* In₂Ni₃Sb₂(010) slab (space group #8), 10.2 Å thick layer: DFT-LDA density of states within about 0.2 eV of the Fermi level 0.601 states/eV per atom